{"formula": "MnB13C", "sg": "Ima2", "xc": "r2SCAN", "mean atomic volume [A^3/atom]": 7.5}
{"formula": "YNb₃O₆", "sg": "R-3, No. 148", "xc": "r2SCAN", "mean atomic volume [A^3/atom]": 14.7}